{"compound": "α-AlF3", "space_group": "R-3c", "system": "Ca substituting for Al", "method": "DD-RSH-CAM", "dNN(Ca–F) at q = +1 [Å]": 2.06, "Ca displacement from the ideal lattice site, charge state +1 [Å]": 0.05, "dNN(Ca–F) at q = 0 [Å]": 2.06, "Ca displacement from the ideal lattice site, charge state 0 [Å]": 0.06, "dNN(Ca–F) at q = -1 [Å]": 2.10, "Ca displacement from the ideal lattice site, charge state -1 [Å]": 0.00}